{"compound": "low-density a-InGaZnO4 (ρ = 5.53 g/cm³)", "system": "In atom (bonded to 4 O; 2.92 Å from the defect) at an O vacancy (charge 0; the missing O was bonded to 3 In and 1 Zn; nearest metals In at 1.7 Å, Zn at 2.0 Å, In at 2.5 Å, In at 2.9 Å and In at 2.9 Å)", "method": "HSE06 on r²SCAN geometries", "remark": "such values missed their lab check, which had only other elements; a learned potential made the glass", "¹¹⁵In nuclear quadrupole coupling constant (C_Q) [MHz]": 187}